{"formula": "post-reaction complex of the ligand exchange GeCl₄ + Ga(CH₃)₃ → GeCl₃CH₃ + Ga(CH₃)₂Cl in the gas phase", "case": "multiplicity = 1", "xc": "ωB97M-V//ωB97X-D3(BJ)", "remark": "not checked against measurements", "enthalpy minus the summed enthalpies of the isolated reactants, all at 298 K [kJ/mol]": -132.4}
{"formula": "the product complex of the gas-phase abstraction Mo(PhMe)2 + OH → Mo(cyclo[C(CH2)CHCHCHCHCH])(PhMe) + H2O", "case": "doublet", "xc": "PBE0-D3(BJ)//ωB97X-D3(BJ)", "remark": "not checked against measurements", "enthalpy minus the summed enthalpies of the isolated reactants, all at 298 K [kJ/mol]": -155.5}
{"formula": "intermediate of the gas-phase ligand exchange Rh(C2H4)2(acac) + SiH3N(CH3)2 → Rh(N(CH3)2)(C2H4)2 + SiH3OC(CH3)(CHC(CH3)(O))", "case": "singlet, with both the old and the new bonds; acac: acetylacetonate", "xc": "ωB97M-V//ωB97X-D3(BJ)", "remark": "not checked against measurements", "enthalpy minus the summed enthalpies of the isolated reactants, all at 298 K [kJ/mol]": 27.6}
{"formula": "intermediate species in the vapor-phase ligand exchange of RhCl(PF₃)₂ with Al(C₂H₅)₃ producing Rh(C₂H₅)(PF₃)₂ and Al(C₂H₅)₂Cl", "case": "spin multiplicity 1, containing both the breaking and the forming bonds", "xc": "PBE0-D3(BJ)//ωB97X-D3(BJ)", "remark": "not checked against measurements", "enthalpy minus the summed enthalpies of the isolated reactants, all at 298 K [kJ/mol]": -174.4}
{"formula": "product complex of the gas-phase ligand exchange Ir(Me-amd)(CO)2 + AlH3 → IrH(CO)2 + AlH2(Me-amd)", "case": "singlet; Me-amd: N,N'-dimethylacetamidinate", "xc": "r2SCAN-D4//ωB97X-D3(BJ)", "remark": "not checked against measurements", "enthalpy minus the summed enthalpies of the isolated reactants, all at 298 K [kJ/mol]": -218.3}
{"formula": "reactant complex of the gas-phase abstraction Cu(Me-amd) + O → Cu(CH3NC(CH3)NCH2) + OH", "case": "triplet; Me-amd: N,N'-dimethylacetamidinate", "xc": "ωB97M-V//ωB97X-D3(BJ)", "remark": "not checked against measurements", "enthalpy minus the summed enthalpies of the isolated reactants, all at 298 K [kJ/mol]": -248.4}
{"formula": "post-reaction complex of the ligand exchange In(CH₃)₃ + TiCl₄ → In(CH₃)₂Cl + Ti(CH₃)Cl₃ in the gas phase", "case": "multiplicity = 1", "xc": "PBE0-D3(BJ)//ωB97X-D3(BJ)", "remark": "not checked against measurements", "enthalpy minus the summed enthalpies of the isolated reactants, all at 298 K [kJ/mol]": -70.0}
{"formula": "reactant-side complex (gas-phase protolysis, RuO(OH)₂F₂ + H₂O → RuO(OH)₃F + HF)", "case": "multiplicity = 1", "xc": "PW6B95-D3(BJ)//ωB97X-D3(BJ)", "remark": "not checked against measurements", "enthalpy minus the summed enthalpies of the isolated reactants, all at 298 K [kJ/mol]": -28.6}